Computed values

Q: What does DFT-r2SCAN give for a CsRbLa2O4(11-20) slab (P-6m2) (7.4 Å film)?
A: The E_vac − E_CBM is 0.60 eV.

Q: What does DFT-HSE06 give for an In2AlAs3(100) slab (C2) (6.3 Å film)?
A: The E_vac − E_CBM is 4.53 eV.

Task: estimate the rVV10 result for a two-dimensional crystal of In2S3 (Cm) (3 layers) (remark: doubtful).
Answer: E_vac − E_CBM 5.40 eV

Task: estimate the DFT-HSE06 result for a BaAg2SnS2Se2(100) slab (C2) (12.3 Å film).
Answer: E_vac − E_CBM 3.75 eV